Simulation summary

crystal, symmetry, observed, theory, density [g/cm³]
Zr6PTe2, P-62m, -, r2SCAN, 7.26
SrMoO3, P-1, "SrMoO3 (perovskite, Pm-3m): density = 6.12 g/cm³ (from unit-cell volume)", r2SCAN+U, 5.99
Ba4ZnBi8, Pmm2, -, r2SCAN+rVV10, 8.36
HfCrF6, I4/mmm, -, r2SCAN+U, 4.14
Pd14Y2B5, I41/amd, -, r2SCAN, 9.89
SnGaY4, C2/c, -, r2SCAN, 5.27
V8NbHf3, R3m, -, r2SCAN, 8.85
lanthanum lutetium oxide, R-3c, -, r2SCAN, 8.15